Computed values

crystal & case & functional & remark & electron affinity [eV] \\
\hline
CaSnO2 & sheet, -0.8% biaxial strain in its plane & DFT (PBE) & - & 1.94 \\
In2SeS & sheet, -1.2% biaxial strain in its plane & DFT (PBE) & doubtful & 4.46 \\
LiO4Br & 2D sheet, in the unit cell of LiO4I & PBE0@PBE & - & 3.57 \\
HSnPO3 & sheet, +2.25% uniaxial strain in its plane, at right angles to a shortest lattice vector & HSE06@PBE & - & 1.62 \\
moly disulfide (MoS2) & 2D sheet & DFT (PBE) & - & 4.08 \\
BiInSe3 & 2D sheet, isotropic in-plane strain of +1.5% & TPSS & doubtful & 4.71 \\
hafnium(IV) sulfide (HfS2) & 2D sheet & RPBE+SOC & - & 5.00 \\
Cd2AsBr & sheet & hybrid DFT (HSE06) & doubtful & 4.37 \\